According to PET-MAD (a learned potential), Ge diffusion via the O-Sn-O path around site 20 in SiO2/Si(110) interface model D at a strain of -5.0% (Sn on a Si⁴⁺ site, Si-O-Si bond angles of 140° and 144°) has a reaction energy ΔE for the diffusion step of -5.92 eV and an E_mig of 0.222 eV. According to a tunnelling model on HSE06 with spin–orbit coupling, phosphorus incorporated interstitially in an amorphous Ti0.50Si0.50 film contacting Si (site 1 of sample 23, with 3 titanium and 3 silicon neighbors) has a log₁₀ of the contact resistance-area product in Ω·cm² of -8.96. At the PET-MAD (a learned potential) level, P hopping along Si⁰-Si²⁺-O at a Si(001)/SiO2 interface, model A (entry 3: Si-Si 2.40 Å, Si-O-Si 126°) at -7.0% strain shows an E_form vs. the atom in crystalline Si of 2.96 eV and a reaction energy ΔE for the diffusion step of 0.982 eV. At the OrbMol (a learned potential, on PBE0 structures) level, Al(SiH3) insertion into H3Si-OCH3 shows a BE of the complex of 41.33 kJ/mol, a ΔE‡ for insertion of 10.99 kJ/mol and an energy of reaction of -160.30 kJ/mol. At the r²SCAN (our DFT code, four layers) level, oxygen on Pt(111) at -2% strain shows an O adsorption energy at 1/4 ML coverage of -1.01 eV and a differential O chemisorption energy (1/4 → 1/2 ML) of -0.554 eV. At the PET-MAD (a learned potential) level, oxygen on Cu(111) at +4% strain shows an O adsorption energy at 1/4 ML coverage of -2.90 eV, a differential O chemisorption energy (1/4 → 1/2 ML) of -1.72 eV, an adsorption energy E_ads of the O added between 1/2 and 1 ML of -0.00184 eV and a perpendicular O–substrate stretch at θ = 1/4 ML of 426 cm⁻¹. At the r²SCAN level, Ga_Si at the a-Ti0.50(Si,Ge)0.50/Si0.5Ge0.5 contact (sample 4, plane 2, site 1, neighbours: 3 Ge, 1 Si) shows a ΔV on dopant incorporation of 1.25 Å3, a residual energy after dopant removal of 0.00036 eV and a magnitude of the volume change remaining once the dopant is removed of 0.30 Å3. According to r²SCAN (VASP, relaxed), substitutional B on Si site 7 (4 Ti, 2 Ge and 2 Si neighbors) in the amorphous Ti0.33(Si,Ge)0.67 contact layer on Si0.5Ge0.5 (sample 4) has a ΔE_seg (bulk reference) of -0.434 eV, a ΦBn shift of 0.0103 eV and a ΔV on dopant incorporation of -5.34 Å3. At the the mean of r²SCAN and BEEF-vdW level, oxygen adsorbed on a single atomic layer of aluminum on rhodium (111) subjected to +0.7% strain shows an O adsorption energy at 1/4 ML coverage of -4.73 eV, a differential O chemisorption energy (1/4 → 1/2 ML) of -4.63 eV, an adsorption energy E_ads of the O added between 1/2 and 1 ML of -4.82 eV, a change in surface work function upon adsorption of 1/4 ML of 0.27 eV, a perpendicular O–substrate stretch at θ = 1/4 ML of 479 cm⁻¹ and a swap energy of the two topmost layers of the oxygen-covered surface of 0.97 eV/atom. At the PET-MAD (a learned potential) level, oxygen adsorbed on Be(0001) strained by -4.4% shows an O adsorption energy at 1/4 ML coverage of -4.23 eV, a differential O chemisorption energy (1/4 → 1/2 ML) of -3.64 eV, an adsorption energy E_ads of the O added between 1/2 and 1 ML of -0.757 eV and a perpendicular O–substrate stretch at θ = 1/4 ML of 546 cm⁻¹. According to PET-MAD (a learned potential), oxygen on a monolayer of Al on V(110) has an O adsorption energy at 1/4 ML coverage of -4.91 eV, a differential O chemisorption energy (1/4 → 1/2 ML) of -4.97 eV, an adsorption energy E_ads of the O added between 1/2 and 1 ML of -5.66 eV and a perpendicular O–substrate stretch at θ = 1/4 ML of 404 cm⁻¹. At the PET-MAD (a learned potential) level, a Σ19(116) grain boundary in Mo, second form, with its roomy atom taken out and its tight atom taken out shows an energy of segregation per defect of -2.84 eV, an interfacial energy of the grain boundary of 1.87 J m-2 and a volume expansion per unit boundary area of 0.198 Å. According to HSE06 (VASP), oxygen on a monolayer of W on Re(0001) (remark: may be unconverged) has a change in surface work function upon adsorption of 1/4 ML of -0.02 eV. At the PET-MAD (a learned potential) level, O2 on an adsorbate-free zinc monolayer supported on osmium (0001) at a strain of -4.5% shows an E_act (O2 diss.) of 0.00 eV and a reaction energy for dissociative O2 adsorption of -5.75 eV. According to PET-MAD (a learned potential), oxygen adsorbed on Os(0001) strained by -2% has an O adsorption energy at 1/4 ML coverage of -3.26 eV, a differential O chemisorption energy (1/4 → 1/2 ML) of -2.99 eV, an adsorption energy E_ads of the O added between 1/2 and 1 ML of -2.33 eV and a perpendicular O–substrate stretch at θ = 1/4 ML of 533 cm⁻¹. According to kinetic Monte Carlo on PET-MAD (a learned potential), the O adlayer formed by exposing a monolayer of Pd on Ru(0001) to 300 langmuir of O2 at 600 K has an oxygen coverage θO of 0.34 ML. At the PET-MAD (a learned potential) level, a Σ = 7 (123) boundary in Cu with C inserted into interstice 1 shows an energy of segregation per defect of -0.644 eV, an interfacial energy of the grain boundary of 0.493 J m-2 and a volume expansion per unit boundary area of 0.345 Å. According to BEEF-vdW (Quantum ESPRESSO), oxygen on a monolayer of Ni on Pt on Ni(111) at +7.7% strain has an O adsorption energy at 1/4 ML coverage of -2.62 eV, a differential O chemisorption energy (1/4 → 1/2 ML) of -1.93 eV, an adsorption energy E_ads of the O added between 1/2 and 1 ML of -0.785 eV and a perpendicular O–substrate stretch at θ = 1/4 ML of 404 cm⁻¹. At the r²SCAN (our DFT code, on VASP's structure, spin orbit: False) level, Sn_Si at the a-Ti0.50(Si,Ge)0.50/Si0.5Ge0.5 contact (sample 9, plane 2, site 1, neighbours: 2 Ge, 2 Si) shows a ΔE_seg (bulk reference) of 0.0406 eV and a ΦBn shift of 0.018 eV. According to HSE06 (VASP), oxygen adsorbed on Pd(111) strained by -4.5% has an O adsorption energy at 1/4 ML coverage of -0.557 eV and a change in surface work function upon adsorption of 1/4 ML of 0.59 eV. At the HSE06 with spin–orbit coupling level, the arsenic dopant replacing silicon at site 4 of atomic plane 3 (coordinated by 4 Si) at the interface between silicon and amorphous Ti0.50Si0.50, sample 26 shows a ΔE_seg (bulk reference) of -0.409 eV and a ΦBn shift of -0.250 eV. According to r²SCAN (our DFT code), atomic oxygen on the Re monolayer supported on Os/Pd(111) at a strain of -2% (remark: may be unconverged) has a change in surface work function upon adsorption of 1/4 ML of 0.16 eV. At the PET-MAD (a learned potential) level, a (10-11) GB in Ru containing O interstitials at sites 1 and 3 (2× supercell) shows an energy of segregation per defect of -0.272 eV, an interfacial energy of the grain boundary of 0.0684 J m-2 and a volume expansion per unit boundary area of 0.602 Å. At the r²SCAN (VASP, relaxed, force limit: 0.01) level, sample 3 of the Si/amorphous Ni0.50Si0.50 junction with Si replaced by Ga at site 10 of the film (neighbour shell of 7 Ni and 2 Si) shows a ΔE_seg (bulk reference) of -0.738 eV, a ΦBn shift of 0.0219 eV and a ΔV on dopant incorporation of 1.23 Å3. At the r²SCAN level, the Al-doped a-Ti0.33(Si,Ge)0.67/Si0.5Ge0.5 contact (sample 4, dopant on Ge site 3 in plane 5, with 1 Ge and 3 Si neighbors) shows a ΔV on dopant incorporation of 1.51 Å3, a residual energy after dopant removal of 0.00053 eV and a magnitude of the volume change remaining once the dopant is removed of 0.17 Å3. According to HSE06 (VASP, on relaxed structures), Si hopping along Si⁰-Si²⁺-O at a Si(110)/SiO2 interface, model D (entry 25: Si-Si 2.35 Å, Si-O-Si 134°) has a reaction energy ΔE for the diffusion step of 0.953 eV and an E_mig of 1.23 eV. According to PET-MAD (a learned potential), a (10-11) grain boundary in Ru with C in hole 1 and its roomy atom taken out and its tight atom taken out has an energy of segregation per defect of -1.71 eV, an interfacial energy of the grain boundary of -0.364 J m-2 and a volume expansion per unit boundary area of 0.437 Å. According to r²SCAN, a (10-14) grain boundary in ruthenium with carbon filling interstices 1 and 2 and sulfur replacing the host atom at the crowded site has an energy of segregation per defect of -1.46 eV, an interfacial energy of the grain boundary of -0.684 J m-2 and a volume expansion per unit boundary area of 0.830 Å. At the PET-MAD (a learned potential) level, As hopping along Ge(for Si³⁺)-O-Si⁴⁺ at a Si(111)/SiO2 interface, model A (across 33: Si-O-Si 149°) at -5.0% strain shows an E_form vs. the atom in crystalline Si of 3.25 eV and a reaction energy ΔE for the diffusion step of 1.22 eV. According to LDA (SIESTA, unrelaxed, basis: double-ζ polarised), a Σ19 grain boundary in cobalt with boundary plane (331) has an area-specific resistance of 0.4596 fΩ m². According to PET-MAD (a learned potential), oxygen on Os_ML/Ru/Au(111) has an O adsorption energy at 1/4 ML coverage of -4.21 eV, a differential O chemisorption energy (1/4 → 1/2 ML) of -3.60 eV, an adsorption energy E_ads of the O added between 1/2 and 1 ML of -2.89 eV and a perpendicular O–substrate stretch at θ = 1/4 ML of 456 cm⁻¹. At the r²SCAN (VASP, relaxed, spin orbit: False) level, a substitutional indium impurity at the amorphous-Mo0.33Si0.67-on-Si contact (sample 2, atomic plane 1, Si site 3, first shell of 2 Mo and 3 Si) shows a ΔE_seg (bulk reference) of -1.22 eV, a ΦBn shift of -0.0579 eV and a ΔV on dopant incorporation of 8.94 Å3.